Computed values

1. orthorhombic Pd$_2$MgCa$_2$ (001) (No. 71): learned potential, on a structure that it relaxed and DFT didn't MLIP adsorption energy of H (MLIP-relaxed structure, no DFT relaxation) -0.24 eV, adsorption energy of CO predicted by a machine-learned interatomic potential on its own optimized structure, with no DFT optimization -0.47 eV, machine-learning force field (MLFF) ΔE$_{ads}$(H) − ΔE$_{ads}$(CO) after MLFF relaxation with no DFT refinement 0.22 eV
2. Ta6Ru6AsTe23 (Cm), (100) surface, slab: large: learned potential, on a structure that it relaxed and DFT didn't MLIP adsorption energy of H (MLIP-relaxed structure, no DFT relaxation) -0.36 eV, adsorption energy of CO predicted by a machine-learned interatomic potential on its own optimized structure, with no DFT optimization -0.12 eV, machine-learning force field (MLFF) ΔE$_{ads}$(H) − ΔE$_{ads}$(CO) after MLFF relaxation with no DFT refinement -0.24 eV
3. NbSi (Pnma), (210) surface, slab: large: learned potential, on a structure that it relaxed and DFT didn't MLIP adsorption energy of H (MLIP-relaxed structure, no DFT relaxation) 0.07 eV
4. hexagonal RhMnP (20$\bar{2}$1) (No. 189): learned potential, on a structure that it relaxed and DFT didn't MLIP adsorption energy of H (MLIP-relaxed structure, no DFT relaxation) -0.44 eV, MLIP adsorption energy of S (MLIP-relaxed structure, no DFT relaxation) -1.55 eV, E$_{ads}$(H) − E$_{ads}$(S) from an MLIP (MLIP-relaxed structure, no DFT relaxation) 1.11 eV
5. trigonal Ir$_4$GaZnTe$_4$ (0001) (No. 164), slab: large: learned potential, on a structure that it relaxed and DFT didn't MLIP adsorption energy of H (MLIP-relaxed structure, no DFT relaxation) 0.23 eV, adsorption energy of OOH predicted by a machine-learned interatomic potential on its own optimized structure, with no DFT optimization 4.41 eV, machine-learning force field (MLFF) ΔE$_{ads}$(H) − ΔE$_{ads}$(OOH) after MLFF relaxation with no DFT refinement -4.18 eV
6. CoGeAs (P21/c), (011) surface, slab: large: learned potential, on a structure that it relaxed and DFT didn't MLIP adsorption energy of H (MLIP-relaxed structure, no DFT relaxation) -0.07 eV, MLIP adsorption energy of S (MLIP-relaxed structure, no DFT relaxation) -1.02 eV, E$_{ads}$(H) − E$_{ads}$(S) from an MLIP (MLIP-relaxed structure, no DFT relaxation) 0.94 eV
7. tetragonal Ga$_4$CuV$_2$ (100) (No. 127), slab: large: learned potential, on a structure that it relaxed and DFT didn't MLIP adsorption energy of H (MLIP-relaxed structure, no DFT relaxation) -0.90 eV, MLIP adsorption energy of S (MLIP-relaxed structure, no DFT relaxation) -2.50 eV, E$_{ads}$(H) − E$_{ads}$(S) from an MLIP (MLIP-relaxed structure, no DFT relaxation) 1.59 eV
8. rhombohedral Pt$_3$Ni (0001) (No. 166): learned potential, on a structure that it relaxed and DFT didn't MLIP adsorption energy of H (MLIP-relaxed structure, no DFT relaxation) -0.15 eV, MLIP adsorption energy of O (MLIP-relaxed structure, no DFT relaxation) 2.20 eV, E$_{ads}$(H) − E$_{ads}$(O) from an MLIP (MLIP-relaxed structure, no DFT relaxation) -2.35 eV
9. orthorhombic Nb$_6$Si$_5$ (010) (No. 68), slab: large: learned potential, on a structure that it relaxed and DFT didn't MLIP adsorption energy of H (MLIP-relaxed structure, no DFT relaxation) -0.32 eV
10. hexagonal Mo$_2$N (0001) (No. 194), slab: large: learned potential, on a structure that it relaxed and DFT didn't MLIP adsorption energy of H (MLIP-relaxed structure, no DFT relaxation) -0.58 eV, MLIP adsorption energy of N (MLIP-relaxed structure, no DFT relaxation) -1.21 eV, E$_{ads}$(H) − E$_{ads}$(N) from an MLIP (MLIP-relaxed structure, no DFT relaxation) 0.63 eV
11. MoPt2-type Pt$_2$W (101): learned potential, on a structure that it relaxed and DFT didn't MLIP adsorption energy of H (MLIP-relaxed structure, no DFT relaxation) -0.51 eV
12. Ba24LaO25 (R-3m), (50-52) surface, slab: large: learned potential, on a structure that it relaxed and DFT didn't MLIP adsorption energy of H (MLIP-relaxed structure, no DFT relaxation) -0.04 eV
13. tetragonal Zn$_4$Co$_{10}$MgSi$_5$ (001) (No. 83), slab: large: learned potential, on a structure that it relaxed and DFT didn't MLIP adsorption energy of H (MLIP-relaxed structure, no DFT relaxation) -0.46 eV
14. monoclinic Sn$_{16}$Au$_4$Pd$_{11}$Os (110) (No. 12): learned potential, on a structure that it relaxed and DFT didn't MLIP adsorption energy of H (MLIP-relaxed structure, no DFT relaxation) -0.33 eV, MLIP adsorption energy of S (MLIP-relaxed structure, no DFT relaxation) -0.75 eV, E$_{ads}$(H) − E$_{ads}$(S) from an MLIP (MLIP-relaxed structure, no DFT relaxation) 0.42 eV
15. tetragonal GaIr$_2$Ge$_2$ (102) (No. 116), slab: large: learned potential, on a structure that it relaxed and DFT didn't MLIP adsorption energy of H (MLIP-relaxed structure, no DFT relaxation) -0.45 eV, MLIP adsorption energy of S (MLIP-relaxed structure, no DFT relaxation) -1.01 eV, E$_{ads}$(H) − E$_{ads}$(S) from an MLIP (MLIP-relaxed structure, no DFT relaxation) 0.56 eV
16. NiAs-type NiTe (10$\bar{1}$1) (No. 194), slab: large: learned potential, on a structure that it relaxed and DFT didn't MLIP adsorption energy of H (MLIP-relaxed structure, no DFT relaxation) 0.21 eV, MLIP adsorption energy of O (MLIP-relaxed structure, no DFT relaxation) 1.93 eV, E$_{ads}$(H) − E$_{ads}$(O) from an MLIP (MLIP-relaxed structure, no DFT relaxation) -1.72 eV
17. rhombohedral TiScP$_2$ (10$\bar{1}$4) (No. 166), slab: large: learned potential, on a structure that it relaxed and DFT didn't MLIP adsorption energy of H (MLIP-relaxed structure, no DFT relaxation) 0.67 eV, adsorption energy of CO predicted by a machine-learned interatomic potential on its own optimized structure, with no DFT optimization -0.69 eV, machine-learning force field (MLFF) ΔE$_{ads}$(H) − ΔE$_{ads}$(CO) after MLFF relaxation with no DFT refinement 1.36 eV
18. rhombohedral Co$_4$Ge$_3$Sb$_6$Se$_3$ (02$\bar{2}$1) (No. 148): learned potential, on a structure that it relaxed and DFT didn't MLIP adsorption energy of H (MLIP-relaxed structure, no DFT relaxation) -0.13 eV
19. monoclinic Ni$_2$Cu$_{14}$Te$_{15}$ (001) (No. 6), slab: large: learned potential, on a structure that it relaxed and DFT didn't MLIP adsorption energy of H (MLIP-relaxed structure, no DFT relaxation) -0.28 eV, MLIP adsorption energy of S (MLIP-relaxed structure, no DFT relaxation) -1.63 eV, E$_{ads}$(H) − E$_{ads}$(S) from an MLIP (MLIP-relaxed structure, no DFT relaxation) 1.36 eV
20. Ti4WC4N (R-3m), (10-110) surface: learned potential, on a structure that it relaxed and DFT didn't MLIP adsorption energy of H (MLIP-relaxed structure, no DFT relaxation) -0.10 eV, MLIP adsorption energy of N (MLIP-relaxed structure, no DFT relaxation) 0.15 eV, E$_{ads}$(H) − E$_{ads}$(N) from an MLIP (MLIP-relaxed structure, no DFT relaxation) -0.26 eV
21. triclinic Zr$_{33}$Pd$_8$N$_{30}$ (001) (No. 2), slab: large: learned potential, on a structure that it relaxed and DFT didn't MLIP adsorption energy of H (MLIP-relaxed structure, no DFT relaxation) -0.23 eV, adsorption energy of OH predicted by a machine-learned interatomic potential on its own optimized structure, with no DFT optimization 0.93 eV, machine-learning force field (MLFF) ΔE$_{ads}$(H) − ΔE$_{ads}$(OH) after MLFF relaxation with no DFT refinement -1.16 eV